DFT results

K2ScRuO6 (space group Fm-3m)
functional: LDA
volume: 12 Å³/atom

In4NPAs2 (space group I-4)
functional: PBEsol+D3(BJ)
volume: 23 Å³/atom